Simulation summary

Zn2Be3Mg3S8 in C2/m, external pressure of 8 GPa by GLLB-SC -> hole mass (harmonic mean over directions) 0.608 m_e
TiVO4 in Cmmm, -0.5% biaxial strain in the (010) plane by PET-OMat-S (machine-learned potential) -> energy relative to the unstrained cell 0.901 meV/atom, mean in-plane stress, positive in tension -2.787 GPa
MoCrN2 in Cm, (100)-plane biaxial strain: +2.4% by SevenNet-l3i5 (machine-learned potential) -> energy relative to the unstrained cell 19.44 meV/atom, mean in-plane stress, positive in tension 13.89 GPa
Ru2ZrBa3O9 in P63/mmc, (0001)-plane biaxial strain: -2.4% by DFT (PBEsol) (remark: doubtful) -> energy relative to the unstrained cell 13.82 meV/atom
AlGaIn2P4 in R3m by SevenNet-0+D3(BJ) (machine-learned potential) -> volume 22.7 Å³/atom
ZnNaAs in P4/nmm by DFT (LDA) -> volume 18.9 Å³/atom
elemental selenium in Pmma, (001) biaxial strain, ε_∥ = +3%, ε_⊥ = 0 by r2SCAN+D3(BJ) -> theoretical band gap 0.00 eV; vs observed: unstrained Se (P3121): band gap = 1.8 eV (0 K)
SnCdLi2S4 in I-42m by PBEsol+D3 -> elastic Debye temperature 253.0 K
Sn3MgO4 in P4mm by HSE06@PBE -> theoretical smallest direct gap 2.477 eV
Nb2LiNaO6 in R3 by SevenNet-l3i5 (machine-learned potential) -> volume 12.0 Å³/atom
SrCu2O3 in Cmmm, at 4.5 GPa by DFT (r2SCAN) (remark: without LO-TO splitting) -> highest zone-center phonon frequency 617 cm-1
VTiCl6 in P-31m by PBE+D3(BJ) -> density of states within about 0.2 eV of the Fermi level 0.655 states/eV per atom, spin polarisation near the Fermi level 72.16 %, largest spin moment on one atom 1.848 μB